Computed values

Ac6BiO12 (R-3) / r²SCAN / magnetisation 0.034 T / spin polarisation at Fermi level -99 %
Ir$_{2}$Eu (Fd$\bar{3}$m, no. 227) / r²SCAN / shear modulus 68.1 GPa / Young's modulus 182 GPa / Poisson ratio 0.33 / density 16.1 g/cm³ / hydrostatic bulk modulus 183 GPa / universal anisotropy index 0.10
Ca3MgIn2 (Cmmm) / r²SCAN / permittivity at 633 nm (ε1) -3.8 / permittivity at 633 nm (ε2) 15
CuNi$_{2}$MnN (P4/mmm, no. 123) / r²SCAN / unscreened plasma energy of free electrons 2.30 eV / least unscreened plasma energy over polarisations 2.24 eV / lowest plasmon 11.98 eV / sunlight absorbed by an opaque piece 49 % / daylight through a 10 nm film 32 % / width of hyperbolic range 0.00 eV
InNi$_{2}$Zr$_{2}$ (Cmmm, no. 65) / r²SCAN / mean Bader basin volume (Zr) 15.1 Å³ / mean Bader basin volume (Ni) 16.1 Å³ / mean Bader basin volume (In) 25.6 Å³
CrZnCa$_{2}$N$_{4}$ (Pmn2$_{1}$, no. 31) / r²SCAN+SOC / valence spin splitting 0.00 meV / conduction spin splitting 0.00 meV
V$_{2}$CrKO$_{7}$ (P2/c, no. 13) / r²SCAN+U / nearest neighbours (V–O) 1.60 Å / nearest neighbours (Cr–O) 1.95 Å / nearest neighbours (K–O) 2.79 Å
Cu$_{5}$Pd$_{6}$Mg (Immm, no. 71) / r²SCAN / plasma frequency 5.51 eV / rms Fermi velocity 8.31 ×10⁵ m/s / resistivity times mean free path 13.7 ×10⁻¹⁶ Ω m² / lowest plasma frequency 5.41 eV / highest plasma frequency 5.62 eV / resistivity times mean free path along best axis 13.5 ×10⁻¹⁶ Ω m²
V6W5Mn (Immm) / r²SCAN / field gradient Vzz (Mn) 0.39 ×10²¹ V/m² / field gradient's asymmetry (Mn) 0.96 / quadrupole coupling size (Mn) 3.14 MHz / highest NQR line (Mn) 0.836 MHz
CuPtZr (I4mm, no. 107) / r²SCAN / states at the Fermi level 0.38 per eV per atom
AlY$_{5}$Si$_{5}$ (Cmcm, no. 63) / r²SCAN / plasma frequency 2.59 eV / rms Fermi velocity 3.37 ×10⁵ m/s / resistivity times mean free path 26.6 ×10⁻¹⁶ Ω m² / lowest plasma frequency 2.20 eV / highest plasma frequency 3.12 eV / resistivity times mean free path along best axis 18.2 ×10⁻¹⁶ Ω m²
ReURbO$_{6}$ (Imm2, no. 44) / r²SCAN+U shifted to the HSE06 gap / refractive index at 589 nm (along a) 0.14 / refractive index at 589 nm (along b) 2.31 / refractive index at 589 nm (along c) 2.27